Calculated properties

Crystal, Space group, System, Theory, Remark, Surface energy [J/m²]
(001)-oriented FeGeO3 clinopyroxene surface, C2/c, thickness t = 7.5 Å, HSE06 hybrid DFT, doubtful: it includes the strain energy of another functional's geometry, 1.19
(100)-oriented Rb2MgCl2Br2 surface, I4/mmm, thickness t = 12.5 Å, vdW-DF-cx, doubtful: it includes the strain energy of another functional's geometry, 0.36